DFT results

| Formula | Symmetry | System | Theory | Quadrupole coupling eQVzz/h of ²⁷Al [MHz] | Net spin on the atom (in its Voronoi cell) [electrons] |
|---|---|---|---|---|---|
| wurtzite AlN | P63mc, No. 186 | defect pair of scandium at the aluminum position and a missing nitrogen atom, charge -2, spin 1/2, about C1 symmetry, nucleus: Al with 4 N at 1.86 to 1.90 Å, 5.27 Å from the atom with the most spin | DD-PBE0 on HSE06 geometries | -2.76 | 0.010 |